When Hf2Zr2GeSi (C2) is calculated with rev-vdW-DF2, the density of states within about 0.4 eV of the Fermi energy is 0.525 states/eV per atom and the enthalpy of mixing ΔH_mix from the I422 end members Hf4GeSi and Zr4GeSi is -6.639 meV atom⁻¹.
When TiRh2Al3 (P4/mmm, No. 123) (biaxially strained by +1.5% in the (001) plane, cell otherwise fixed) is calculated with PBEsol (remark: without LO-TO splitting), the highest Γ-point phonon frequency is 386 1/cm.
When PbAl2HfSe6 (R-3) is calculated with r²SCAN, the direction-averaged optical dielectric constant is 8.045 and the mean long-wavelength refractive index is 2.836.
When HfZrTiSeS5 (Cm, No. 8) is calculated with r2SCAN+D3(BJ) (remark: doubtful: the cell and its end members may not have kept one structure), the enthalpy of mixing ΔH_mix from the Cm end members HfZrTiS6 and HfZrTiSe6 is 1.865 meV atom⁻¹.
When TaNi2Cu (I4/mmm, No. 139) is calculated with MACE-MPA-0 (machine-learned potential), the enthalpy of formation is -0.20 eV per atom.
We ran r²SCAN on HfNbN2 (P-3m1) (2 + 2 superlattice) and found that its density of states within about 0.4 eV of the Fermi energy is 0.242 states/eV per atom.
When MgGe4O9 (C2, No. 5) is calculated with r²SCAN (remark: doubtful), the hole effective mass (harmonic mean over directions) is 5.549 m₀.
We ran r²SCAN on Ta2SiB (P63/mmc) and found that its density of states within about 0.2 eV of the Fermi energy is 0.381 states/eV per atom.
When Bi3SbSeTe5 (Cm, No. 8) is calculated with rVV10, the enthalpy of formation is -0.22 eV per atom.
When Li2ScBiTe4 (P2/m) (on the lattice of Li2YBiTe4) is calculated with r²SCAN (remark: without LO-TO splitting), the highest Γ-point phonon frequency is 221 1/cm.
We ran r²SCAN on GeSiN2O (Cc, No. 9) and found that its volume per atom is 12.8 Å³/atom.
When MgMo2Si2 (P4/mbm) is calculated with PET-OMat-S (machine-learned potential), the enthalpy of formation is -0.31 eV per atom.
We ran SOGGA11 on BaCu3 (R-3m, No. 166) and found that its volume per atom is 23.6 Å³/atom.
We ran r²SCAN on LiZnPO4 (I-4, No. 82) (ε_[100] = -0.5%, uniaxial) and found that its ε(0) is 5.5.
When MgMn2O8 (P-3m1) is calculated with rVV10 (remark: doubtful), the me* is 3.14 m₀.
When ZrPd3B (Pm-3m, No. 221) is calculated with PBEsol+SOC, the density of states within about 0.2 eV of the Fermi energy is 0.947 states/eV per atom.
When CoPt4Ni (P4/mmm, No. 123) is calculated with MACE-MPA-0 (machine-learned potential), the volume per atom is 14.3 Å³/atom.
When RbF2 (I4/mmm, No. 139) (ε_[100] = +3%, uniaxial) is calculated with SevenNet-l3i5 (machine-learned potential), the volume per atom is 20.3 Å³/atom.
When PoGa2Se4 (I4/m, No. 87) is calculated with HSE06, the calculated band gap is 2.14 eV.
When BeZn4S5 (I-4m2, No. 119) is calculated with PBEsol, the hole effective mass (harmonic mean over directions) is 0.408 m₀, the polycrystalline shear modulus in the Voigt-Reuss-Hill approximation is 38.66 GPa, the VRH Young's modulus is 100.3 GPa, the elastic stiffness c11 is 141.5 GPa and the elastic stiffness c12 is 37.56 GPa.
We ran SCAN on GeSi3 (R-3, No. 148) (ε_[0001] = +1%, uniaxial) and found that its density of states within about 0.2 eV of the Fermi energy is 0.059 states/eV per atom.
We ran r2SCAN+rVV10 on SnZnSe2 (Pmmn, No. 59) and found that its volume per atom is 26.1 Å³/atom.
When Sc3Tl2InTe6 (C2/m) is calculated with PET-MAD-S 1.6 (machine-learned potential) (remark: without LO-TO splitting), the highest Γ-point phonon frequency is 228 1/cm.
When wurtzite-stannite Ag2ZnSiS4 (+2% (001) biaxial strain) is calculated with r²SCAN, the d_max from S to its first coordination shell is 2.598 Å and the out-of-plane strain normal to (001) is -1.506 %.